Simulation summary

r²SCAN gives InB2N2P (P3m1, trigonal) a directionally averaged hole effective mass (harmonic mean) of 0.320 m_0.

HSE06@PBE gives PbFCl-type BaFCl (at 6 GPa) a computed electronic band gap of 6.61 eV.

GGA-PBE gives rock-salt MgS (Fm-3m, cubic) (strained +4.5% in shear between [110] and [001]) a strain energy per atom of 6.114 meV/atom and a σ_shear of 2.440 GPa.

r²SCAN gives AlB2-type YB2 ((10-10) in-plane biaxial strain of +1.5%) a N(E) within ~0.2 eV of E_F of 0.296 states/eV per atom, a Fermi-surface average of v_F of 6.442 10⁵ m/s, a strain energy per atom of 6.922 meV/atom and an average in-plane normal stress (+ tensile, − compressive) of 5.913 GPa.